DFT results

monoclinic Mo$_{2}$SeS$_{3}$ (#6), sheet, 1 layer
functional: mTASK
remark: doubtful
EA: 4.04 eV

tetragonal SnGe$_{4}$ (tin germanide) (#88), (110) surface plane, 9.8 Å film, hydrogen-capped
functional: DFT (PBEsol)
EA: 3.57 eV

Hf2TiS5Se (Cm), sheet, 1 layer
functional: rVV10
EA: 5.60 eV

YFBr2 (P63/mmc), sheet, 1 layer
functional: rSCAN
EA: 3.46 eV